Computed values

PBEsol on r²SCAN+rVV10 geometries run on Sr-site-substituted SrHfO3 in the perovskite structure (1 Cd per 8 f.u.), P-4m2, stress-free, axes apc ≤ bpc ≤ cpc (remark: not checked against measurements) finished: average a-axis dynamical effective charge of hafnium = 5.66 e, average Born dynamical charge of Hf along b = 5.66 e, average Born effective charge of Hf along the c axis = 5.81 e, average a-axis dynamical effective charge of oxygen = -2.71 e, average Born dynamical charge of O along b = -2.71 e, average Born effective charge of O along the c axis = -2.81 e